Computed values

| formula | system | functional | remark | result |
|---|---|---|---|---|
| 4H-SiC (P63mc) with Be on 6.25% of the C sites (3.0×10²¹ cm⁻³) | periodic array of neutral dopants, site beside 4 Si (quasi-cubic), at the undoped r2SCAN lattice, site symmetry 3m, no spin-orbit coupling | TASK on r²SCAN geometries | not checked against measurements; another form is close in energy, and other methods may prefer it; the valence band edge is ill-defined | calculated centre of gravity of the lowest minority-spin impurity band in the gap above the valence-band edge 0.24 eV; calculated lower edge of the lowest minority-spin in-gap impurity band relative to the VBM -0.63 eV; calculated maximum energy of the lowest minority-spin defect band in the gap above the valence band edge 1.00 eV; occupancy f of the lowest minority-spin impurity band (IB) in the gap 100 %; Be contribution to the lowest impurity band within the band gap, minority-spin channel 25 %; site-projected weight on the neighbors of Be (lowest in-gap impurity band, minority spin) 34 % |
| Mg-doped 3C-SiC (F-43m, 7.6×10²⁰ cm⁻³, 1.56% of Si sites substituted) | periodically doped with neutral impurities, r2SCAN cell parameters from before doping, excluding SOC | TASK on r²SCAN geometries | not checked against measurements; the valence band edge is ill-defined | calculated centre of gravity of the lowest minority-spin impurity band in the gap above the valence-band edge 0.10 eV; calculated lower edge of the lowest minority-spin in-gap impurity band relative to the VBM -0.12 eV; calculated maximum energy of the lowest minority-spin defect band in the gap above the valence band edge 0.58 eV; occupancy f of the lowest minority-spin impurity band (IB) in the gap 93 %; Mg contribution to the lowest impurity band within the band gap, minority-spin channel 5 %; site-projected weight on the neighbors of Mg (lowest in-gap impurity band, minority spin) 46 % |
| 3C-SiC (F-43m) with Zn on 6.25% of the Si sites (3.0×10²¹ cm⁻³) | periodic array of neutral dopants, at the undoped r2SCAN lattice, no spin-orbit coupling | HSE06 on r²SCAN geometries | not checked against measurements; its carriers are neither clearly free nor bound; the valence band edge is ill-defined | calculated centre of gravity of the lowest minority-spin impurity band in the gap above the valence-band edge 0.43 eV; calculated lower edge of the lowest minority-spin in-gap impurity band relative to the VBM 0.22 eV; calculated maximum energy of the lowest minority-spin defect band in the gap above the valence band edge 1.08 eV; occupancy f of the lowest minority-spin impurity band (IB) in the gap 80 %; Zn contribution to the lowest impurity band within the band gap, minority-spin channel 18 %; site-projected weight on the neighbors of Zn (lowest in-gap impurity band, minority spin) 45 % |